HfFeBC (space group P4/nmm) by LDA (remark: not the ground state) -> net magnetic moment μ 0.3 μB/atom
CoAg6Al (space group P4/mmm), +2.25% isotropic strain within the (001) plane by WC -> net magnetic moment μ 0.0 μB/atom